Simulation summary

Within r²SCAN, ZnTe:Na (F-43m, N_Na = 2.8×10²⁰ cm⁻³, 1.56% of Zn sites) (ordered neutral dopants, r2SCAN+rVV10 lattice parameters of the pristine host, spin-orbit coupling neglected) (remark: not checked against measurements) is found to have a Fermi level penetration into the valence band (rigid bands of the pure host, same hole density) of 0.102 eV and a rigid-band density of states at the Fermi level of the undoped host at the same hole concentration of 4.2e+21 per eV per cm³.
Within LAK on r2SCAN geometries, Ge (Fd-3m) with V on 1.56% of the Ge sites (6.8×10²⁰ cm⁻³) (periodic array of neutral dopants, at the undoped r2SCAN lattice, no spin-orbit coupling, conduction band edge taken at L) (remark: not checked against measurements) is found to have an EV − EF (undoped host with the same number of holes in jellium) of 0.321 eV.
Within r2SCAN on r2SCAN+rVV10 geometries, 2H-MoS₂:P (P63/mmc, [P] = 5.8×10²⁰ cm⁻³, 1.56% of S sites) (neutral dopants periodically arranged in the layered bulk, cell fixed to the undoped r2SCAN+rVV10 one, spin-orbit interaction omitted) (remark: not checked against measurements) is found to have an EV − EF (undoped host with the same number of holes in jellium) of 0.320 eV.
Within r²SCAN, C-substituted GaSb (F-43m, Sb-site dopant fraction 6.25%, dopant concentration 1.1×10²¹ cm⁻³) (ordered neutral dopants, r2SCAN+rVV10 lattice parameters of the pristine host, spin-orbit coupling neglected) (remark: not checked against measurements) is found to have a Fermi level penetration into the valence band (rigid bands of the pure host, same hole density) of 0.388 eV and a rigid-band density of states at the Fermi level of the undoped host at the same hole concentration of 4.8e+21 per eV per cm³.